First-principles data

| compound | symmetry | case | functional | result |
|---|---|---|---|---|
| Hg3ZnS4 | Cm | (010) surface, 10.1 Å film | GGA-PBEsol | ionization potential 5.6 eV |
| monoclinic Cd₅HgS₃Se₃ | Cm, #8 | neutral native sulfur interstitial (Sᵢ), 36 atoms per supercell | HSE | largest shift of a host atom 1.041 Å |